According to GGA-PBEsol, the (100) surface of PtPdCaGe₂ (P4/nmm, No. 129) (film 8.6 angstroms in thickness) has a work function of 4.09 eV.
According to RPA@PBEsol, Co₃NbC₄ (Pm3̄m, No. 221) (remark: doubtful: it includes the strain energy of another functional's geometry) has an energy of formation of 0.57 eV/atom.
At the HSE06+D3(BJ) level, TaZrHfTe₄Se₂ (Cm, No. 8) shows a volume of 25.3 Å³/atom.
According to optB88-vdW, zirconium at the hafnium position in ordered Hf₀.₅Ti₀.₅Al (P4/mmm, No. 123) (1 out of 8) (remark: doubtful: it includes the strain energy of another functional's geometry) has a substitution energy of -0.19 eV.
At the GGA-PBEsol level, the neutral silver self-interstitial in Ag₃FrS₂ (P3̄m1, No. 164) (36-atom supercell, elemental reference states) shows a defect formation energy of 1.23 eV.
At the r²SCAN level, copper at the zinc position in ZnIrBa₂N (P4/mmm, No. 123) (x_Cu = 25%) shows a lattice constant a of 5.780 Å, a lattice constant c of 3.783 Å, a mean distance from the doped site to its 14 nearest neighbours of 3.672 Å and a change in volume per atom of -0.662 %.
According to r²SCAN, a neutral fluorine-site vacancy in ZnMnBaF₆ (P312, No. 149) (27 atoms/cell) has a net spin moment of the cell of 14 μB and a largest spin moment on one atom of 4.611 μB.
At the vdW-DF2 level, phosphorus at the nitrogen position in ordered Sc₁.₅Al₀.₅N (P6₃/mmc, No. 194) (1 out of 16) (remark: doubtful: it includes the strain energy of another functional's geometry) shows a substitution energy of 2.89 eV.
At the r²SCAN level, a neutral Ba vacancy (18-fold site) in Ba3Au9Sn2 (C2/m) (28-atom cell) shows a density of states within about 0.4 eV of the Fermi level of 0.361 states/eV per atom.
According to GGA-PBEsol, a neutral zirconium-site vacancy (next to 4 S and 2 Se) in a sheet of Zr₃S₂Se₄ (27 atoms/cell) (remark: doubtful) has an electron affinity of 4.82 eV.
At the MACE-MPA-0 (machine-learned potential) level, the neutral sulfur self-interstitial in AlCrLa₃S₇ (P6₃, No. 173) (24-atom supercell, elemental reference states) shows a defect formation energy of 1.07 eV.
At the GGA-PBEsol level, Cu substituting for Te in α-TeO2 (P41212) (1 in 16) (remark: doubtful: the moment doesn't fit the electron count, so bands are partly filled on this k-mesh) shows a net spin moment of the cell of 0.556 μB and a largest spin moment on one atom of 0.070 μB.
At the HSE level, the (110) surface of AgYLaCa (P4mm, No. 99) (film 10.2 angstroms in thickness) shows a calculated band gap of 0.00 eV.
At the r²SCAN level, a (101) thin film of AlPd₄Sc₅ (thickness ≈ 10 Å, indexed as {510} in the underlying cubic cell, Rh substituted for the outermost Pd) shows a calculated band gap of 0.00 eV.
According to DD-r2SCANH, a neutral aluminum-site vacancy (next to 3 As and 1 P) in Al₃In₂PAs₄ (R3m, No. 160) (40 atoms/cell) (remark: doubtful: the moment doesn't fit the electron count, so bands are partly filled on this k-mesh) has a calculated widest gap near the Fermi level of 0.615 eV, a calculated gap between filled and empty levels of 0.000 eV, a net spin moment of the cell of 2 μB and a largest spin moment on one atom of 0.437 μB.
At the GAM level, antimony at the tellurium position in InHg₂AgTe₄ (I4̄2m, No. 121) (1 out of 16) shows a calculated gap between filled and empty levels of 0.000 eV.
According to r²SCAN, the (010) surface of Ta₂HfC₂ (Immm, No. 71) (film 8.6 angstroms in thickness) has a surface energy of 2.30 J/m2.
At the SCAN+rVV10 level, zirconium at the strontium position in TaMgSrBaO₆ (F4̄3m, No. 216) (1 out of 4) shows a density of states within about 0.4 eV of the Fermi level of 0.540 states/eV per atom.
According to LDA+U, the (001) surface of PuCs₂O₂Cl₄ (C2/m, No. 12) (film 11.8 angstroms in thickness) has a largest spin moment on one atom of 1.714 μB.
According to PET-OMat-S (machine-learned potential), the (110) surface of Sc3RhNi2 (P4/mmm) (4.4 Å film) has a surface energy of 1.24 J/m2.
According to GGA-PBEsol, a sheet of InAlCl6 has an electron affinity of 4.00 eV.
According to PBEsol+DMFT, gallium at the aluminum position in AlNi₄PdP (P4/mmm, No. 123) (1 out of 4) has a largest lasting moment of a d shell in the paramagnet of 0.024 μB and a largest instantaneous moment of a d shell of 0.985 μB.
At the GGA-PBEsol level, gallium at the tin position (next to 3 Si and 1 Sn) in ordered Sn₀.₁₈₇₅Ge₀.₀₆₂₅Si₀.₇₅ (Cm, No. 8) (1 out of 9) shows a substitution energy of -0.52 eV.
At the GGA-PBEsol level, the (010) surface of anticotunnite Mg₂Si (film 6.3 angstroms in thickness) shows a density of states within about 0.2 eV of the Fermi level of 0.452 states/eV per atom.
According to HSE, the (101̄1) surface of hcp Al (P6₃/mmc, No. 194) (film 15.3 angstroms in thickness) has a density of states within about 0.2 eV of the Fermi level of 0.389 states/eV per atom.
According to rVV10, Ga₄TeSeS₂ (Pm, No. 6) has a bulk modulus of 29 GPa.
According to r2SCAN+D3(BJ)-ATM, the (010) surface of CdLiRbS₂ (C2/m, No. 12) (film 6.3 angstroms in thickness) has a calculated smallest direct gap of 1.591 eV.
According to HSE03+SOC, the (100) surface of ordered Sr₀.₅Ca₀.₅Si₂ (I4̄m2, No. 119) (film 8.6 angstroms in thickness) has a work function of 3.23 eV.
According to r²SCAN, Hf substituting for W (site 2 of 7) in Ta4NbW11 (P-4m2) (4.55% Hf) has a density of states within about 0.4 eV of the Fermi level of 0.534 states/eV per atom.
At the HSE12+SOC level, the (100) surface of IrHf₂Si₂ (Immm, No. 71) (film 7.5 angstroms in thickness) shows a calculated band gap of 0.00 eV.
According to PET-OMat-S (machine-learned potential), the neutral sulfur self-interstitial in AgPd₃S₄ (P4₂/m, No. 84) (32-atom supercell, elemental reference states) has a defect formation energy of 1.49 eV.
At the HSE level, neutral antisite sodium on the beryllium sublattice in BeNaP (P6₃/mmc, No. 194) (54-atom supercell, elemental reference states) (remark: doubtful: it includes the strain energy of another functional's geometry) shows a defect formation energy of 2.93 eV.